Calculated properties

compound  space group  case  theory  result
Rh3 V1  Pm-3m  -1.5% uniaxial strain along [111]  MACE-MPA-0 (machine-learned potential)  elastic strain energy 4.332 meV/atom; applied uniaxial stress (σ > 0 for tension) -6.668 GPa
O2 Se1 Y2  P-3m1  -3% uniaxial strain along [11-20]  r²SCAN  elastic strain energy 8.069 meV/atom; applied uniaxial stress (σ > 0 for tension) -4.939 GPa
Cu1 Ga1 Se1 Te1  I2_12_12_1  +2.4% biaxial strain in the (100) plane, other dimensions held  r²SCAN  elastic strain energy 11.17 meV/atom; mean in-plane stress σ_∥ (positive = tensile) 2.867 GPa
BaNi2P2  I4/mmm  +3.6% biaxial strain in the (001) plane  CHGNet 0.3.0 (machine-learned potential)  elastic strain energy 8.984 meV/atom; mean in-plane stress σ_∥ (positive = tensile) 2.182 GPa
Cu2HgSnS4  I-42m  -2.4% uniaxial strain along [100], other dimensions held  MACE-MPA-0 (machine-learned potential)  elastic strain energy 3.029 meV/atom; applied uniaxial stress (σ > 0 for tension) -1.854 GPa
Al2 Cd1 Se1 Te3  P1  +3% uniaxial strain along [010], other dimensions held  GGA-PBEsol  elastic strain energy 3.693 meV/atom; applied uniaxial stress (σ > 0 for tension) 1.284 GPa
Hf1 O3 Sr1  Cmcm  -1.5% biaxial strain in the (001) plane  MACE-MPA-0+D3(BJ) (machine-learned potential)  elastic strain energy 5.603 meV/atom; mean in-plane stress σ_∥ (positive = tensile) -4.537 GPa
Pb4 Se1 Sn1 Te4  C2/m  +2% uniaxial strain along [001], other dimensions held  GFN1-xTB (tight binding)  elastic strain energy 4.255 meV/atom; applied uniaxial stress (σ > 0 for tension) 2.399 GPa
In1 N4 Sc2 Y1  Cmmm  +1% biaxial strain in the (001) plane  GGA-PBEsol  elastic strain energy 2.893 meV/atom; mean in-plane stress σ_∥ (positive = tensile) 3.904 GPa
hexagonal close-packed Ti  -  +2% uniaxial strain along [0001]  PET-MAD-S 1.6 (machine-learned potential)  elastic strain energy 3.345 meV/atom; applied uniaxial stress (σ > 0 for tension) 3.014 GPa
F6 Rb1 Ta1  Fm-3m  +3% uniaxial strain along [111], other dimensions held  GGA-PBEsol  elastic strain energy 1.036 meV/atom; applied uniaxial stress (σ > 0 for tension) 0.416 GPa
N5 Nb4  I4/m  -1.6% biaxial strain in the (001) plane  PET-MAD-S 1.6 (machine-learned potential)  elastic strain energy 10.31 meV/atom; mean in-plane stress σ_∥ (positive = tensile) -9.724 GPa
BaZrO3  I4/mcm  +3% biaxial strain in the (001) plane, other dimensions held  PET-OMat-S+D3(BJ) (machine-learned potential)  elastic strain energy 28.31 meV/atom; mean in-plane stress σ_∥ (positive = tensile) 9.444 GPa
B3 BeSe  -  +0.8% biaxial strain in the (110) plane  PET-OMat-S (machine-learned potential)  elastic strain energy 1.198 meV/atom; mean in-plane stress σ_∥ (positive = tensile) 1.355 GPa
B1 Cu2 Ga1 Te4  I-4  +0.5% uniaxial strain along [100]  r²SCAN  elastic strain energy 0.125 meV/atom; applied uniaxial stress (σ > 0 for tension) 0.325 GPa
scheelite-type LuVO4  -  -2.4% biaxial strain in the (110) plane  r2SCAN-L  elastic strain energy 9.834 meV/atom; mean in-plane stress σ_∥ (positive = tensile) -5.229 GPa